| crystal | space group | theory | result |
|---|---|---|---|
| La2IrPdP2 | P-6m2, hexagonal | r²SCAN | DOS at the Fermi level (SOC included) 0.38 per eV per atom |
| ScCuZnIn | F-43m, cubic | r²SCAN | minimum Cu–In interatomic distance 2.80 Å; minimum Sc–Cu interatomic distance 2.80 Å; minimum Sc–Zn interatomic distance 2.80 Å |
| Ba4CuZn2Si20 | Ama2, orthorhombic | r²SCAN | Bader volume averaged over Ba sites 25.9 Å³; Bader volume averaged over Cu sites 17.1 Å³; Bader volume averaged over Zn sites 17.5 Å³; Bader volume averaged over Si sites 20.3 Å³ |
| Ba2HgS3 | Pnma | r²SCAN+rVV10 | cell volume per atom 28 A^3/atom |
| Hf2NbZn | P4/mmm, tetragonal | r²SCAN | imaginary part of the interband dielectric function at 0.5 eV 67; imaginary part of the interband dielectric function at 0.75 eV 38; imaginary part of the interband dielectric function at 1 eV 36; imaginary part of the interband dielectric function at 1.25 eV 21; imaginary part of the interband dielectric function at 1.5 eV 14; imaginary part of the interband dielectric function at 2 eV 16 |
| Ca2NiIn2 | C2/m | r²SCAN | Ca 3d projected DOS at the Fermi level (states/eV per Ca atom) 0.39; Ni 3d projected DOS at the Fermi level (states/eV per Ni atom) 0.50; In 5s projected DOS at the Fermi level (states/eV per In atom) 0.046; In 5p projected DOS at the Fermi level (states/eV per In atom) 0.67 |
| LiInUBr6 | P-31c, trigonal | r²SCAN+U | number of electrons in occupied 5s states per In atom 1.9; barycentre of the filled part of the In 5s band referenced to the valence band edge Ev -2.46 eV; number of electrons in occupied 5p states per In atom 0.7; number of electrons in occupied 6d states per U atom 2.2; number of electrons in occupied 5f states per U atom 2.8; barycentre of the filled part of the U 5f band referenced to the valence band edge Ev -1.34 eV |
| Fe5Rh6Cu | Cmmm, orthorhombic | r²SCAN | cell volume per atom 13 A^3/atom |